Calculated properties

Q: What does r2SCAN on HSE06 geometries give for Mn_Al in wurtzite aluminum nitride (charge -1, spin 5/2, about C3v symmetry, nucleus: N with 4 Al at 1.89 to 1.90 Å, 3.09 Å from the atom with the most spin)?
A: The quadrupolar coupling constant C_Q for nitrogen-14 is -0.02 MHz and the Voronoi atomic spin population ρ is 0.016 electrons.